Calculated properties

InGaZnO4 (amorphous, low density, 5.53 g/cm³), O atom (bonded to 1 In and 3 Zn; 2.54 Å from the defect) at an O vacancy (charge +2; the missing O was bonded to 1 In and 3 Zn; nearest metals Zn at 2.1 Å, In at 2.2 Å, Zn at 2.7 Å, Zn at 2.8 Å and Ga at 3.3 Å)
functional: r²SCAN
remark: such values missed their lab check; a learned potential made the glass
¹⁷O quadrupole coupling constant (C_Q): -3.42 MHz
ηQ: 0.70